DFT results

clean anatase TiO₂(101) surface, ordered monolayer of the carboxylic acid C13H23F3O2 (R-COOH → RCOO* + H*, R = 12,12,12-trifluorododecyl, H* on a surface anion), 3.45 molecules per nm², 2 per cell / BEEF-vdW on rev-vdW-DF2 geometries (remark: this kind of calculation missed its lab check; such changes were mostly too negative) / change in work function on coating (the step in the vacuum level, with no band bending) -0.26 eV
bare Re(0001) substrate, ordered monolayer of the amine C12H27N (R-NH2 → RNH2*, R = dodecyl), 5.08 molecules per nm², 1 per cell / r2SCAN+rVV10 on rev-vdW-DF2 geometries (remark: this kind of calculation missed its lab check; such changes were mostly too negative) / change in work function on coating -3.19 eV